DFT (PBEsol) run on Hf5CN4 in C2/m, monoclinic, (110) face, d_slab = 12.1 Å finished: surface formation energy = 2.98 J/m^2
DFT (PBEsol) run on Al3Co2 in R-3m, rhombohedral, (10-11) face, d_slab = 7.1 Å finished: surface formation energy = 1.77 J/m^2
DFT (r2SCAN) run on Mg4Pt5Al in P4/mmm, (110) surface, 8.3 Å film finished: surface formation energy = 1.57 J/m^2
DFT (r2SCAN) run on Hf2ScN3 in P-3m1, trigonal, (11-20) face, d_slab = 9.5 Å finished: surface formation energy = 3.01 J/m^2
PET-OMat-S (machine-learned potential) run on CrIr5 in Amm2, (110) surface, 5.7 Å film finished: surface formation energy = 2.88 J/m^2
DFT (r2SCAN) run on InNi2Np2 in P4/mbm, tetragonal, (100) face, d_slab = 3.5 Å (remark: not the ground state; doubtful: it includes the strain energy of another functional's geometry) finished: surface formation energy = 1.21 J/m^2
PET-OMat-S (machine-learned potential) run on Zn2PdLaSi in Imm2, orthorhombic, (010) face, d_slab = 8.6 Å finished: surface formation energy = 1.01 J/m^2
PET-OMat-S (machine-learned potential) run on NiPt4 in I4/m, tetragonal, (110) face, d_slab = 4.3 Å finished: surface formation energy = 2.14 J/m^2
DFT (r2SCAN) run on Y2Zn6Ge3 in P-62m, (10-10) surface, 12.9 Å film finished: surface formation energy = 1.16 J/m^2
hybrid DFT (HSE06) run on NiAs-type IrSb, (11-20) face, d_slab = 6.0 Å (remark: doubtful: it includes the strain energy of another functional's geometry) finished: surface formation energy = 1.37 J/m^2
DFT (r2SCAN) run on Sn2Ge3SeTe4 in R3m, (11-20) surface, 8.7 Å film finished: surface formation energy = 0.24 J/m^2
PET-OMat-S (machine-learned potential) run on Pb2SeTe in Pmmn, orthorhombic, (100) face, d_slab = 4.4 Å finished: surface formation energy = 0.16 J/m^2